Within r2SCAN with spin–orbit coupling, the silver zinc indium sulfide AgZn3InS5 in P1, No. 1 is found to have an intrinsic electron or hole concentration at 900 K of 9.9e+14 cm^-3. B3 aluminium arsenide was studied in r2SCAN with spin–orbit coupling, where its intrinsic electron or hole concentration at 900 K equals 2e+15 cm^-3. Within r2SCAN with spin–orbit coupling, the yttrium indium titanium sulfide Y3In3TiS8 in R-3m, No. 166 (remark: The undoped crystal's own electrons and holes change the coefficient by 10 μV/K or more up to 10¹⁹ per cm³ at 300 K, up to 10¹⁹ at 600 K and up to 10²⁰ at 900 K, and the second set's often at heavier doping and lower temperature too. Those values hang on the gap, and on giving electrons and holes the same relaxation time. r2SCAN usually makes a gap too narrow. HSE06 gives these bands a gap of 0.30 eV) is found to have an intrinsic electron or hole concentration at 300 K of 8.7e+18 cm^-3, an intrinsic electron or hole concentration at 600 K of 3e+19 cm^-3 and an intrinsic electron or hole concentration at 900 K of 6.4e+19 cm^-3. Sr3BN3 in P4/mmm, No. 123 was studied in HSE06 with spin–orbit coupling, where its intrinsic electron or hole concentration at 900 K equals 2.1e+16 cm^-3. antiperovskite Y3AlC was studied in HSE06 with spin–orbit coupling, where its intrinsic electron or hole concentration at 300 K equals 9.3e+19 cm^-3, its intrinsic electron or hole concentration at 600 K equals 1.3e+20 cm^-3 and its intrinsic electron or hole concentration at 900 K equals 2.1e+20 cm^-3. BaGaSnH in P3m1 was studied in r2SCAN with spin–orbit coupling (remark: The undoped crystal's own electrons and holes change the coefficient by 10 μV/K or more up to 10¹⁸ per cm³ at 600 K and up to 10¹⁹ at 900 K, and the second set's often at heavier doping and lower temperature too. Those values hang on the gap, and on giving electrons and holes the same relaxation time. r2SCAN usually makes a gap too narrow. HSE06 gives these bands a gap of 0.69 eV), where its intrinsic electron or hole concentration at 300 K equals 2.3e+14 cm^-3, its intrinsic electron or hole concentration at 600 K equals 7.7e+16 cm^-3 and its intrinsic electron or hole concentration at 900 K equals 1.1e+18 cm^-3. Within r2SCAN with spin–orbit coupling, Au2AsP2 in C2/m, No. 12 (remark: The undoped crystal's own electrons and holes change the coefficient by 10 μV/K or more up to 10²⁰ per cm³ at 300 K, up to 10²⁰ at 600 K and up to 10²⁰ at 900 K, and the second set's often at heavier doping and lower temperature too. Those values, of which some even have their sign reversed, hang on the overlap, and on giving electrons and holes the same relaxation time. r2SCAN can close a real gap. HSE06 gives these bands no gap) is found to have an intrinsic electron or hole concentration at 300 K of 2.8e+19 cm^-3, an intrinsic electron or hole concentration at 600 K of 3.9e+19 cm^-3 and an intrinsic electron or hole concentration at 900 K of 6.1e+19 cm^-3. trisilver arsenate in P-43n, No. 218 was studied in HSE06 with spin–orbit coupling, where its intrinsic electron or hole concentration at 900 K equals 6.6e+16 cm^-3.